Crystal & Theory & Remark & Bond dissociation energy at 0 K [eV] \\
\hline
gas-phase dissociation MoCp(CO)2(NO) → MoCp(CO)(NO) + CO & PBE0-D3(BJ)//ωB97X-D3(BJ) & not checked against measurements & 2.34 \\
Co(SiCl3)(CO)(g) dissociating to Co(CO)(g) and SiCl3(g) & B2GP-PLYP-D3(BJ)//ωB97X-D3(BJ) & not checked against measurements & 3.22 \\
gas-phase dissociation SnMe3Et → SnMe3 + C2H5 & B2GP-PLYP-D3(BJ)//ωB97X-D3(BJ) & not checked against measurements & 2.76 \\
W–C6H6 bond cleavage in gas-phase W(C6H6) & CCSD(T)//ωB97X-D3(BJ) & not checked against measurements; some of this molecule's thresholds have a large triples correction; a ground state's spin is unsure & 2.14 \\
reaction IrOF3(g) → IrF3(g) + O(g) & CCSD(T)//ωB97X-D3(BJ) & not checked against measurements; some of this molecule's thresholds have a large triples correction & 4.12 \\
the gas-phase dissociation MoOCl(NMe2) → MoOCl + NMe2 & r2SCAN-D4//ωB97X-D3(BJ) & not checked against measurements; a ground state's spin is unsure & 3.25 \\
reaction YOCl(g) → YCl(g) + O(g) & r2SCAN-D4//ωB97X-D3(BJ) & not checked against measurements & 7.13 \\
reaction SeS2(g) → SeS(g) + S(g) & ωB97M-V//ωB97X-D3(BJ) & not checked against measurements; spin-contaminated & 2.28 \\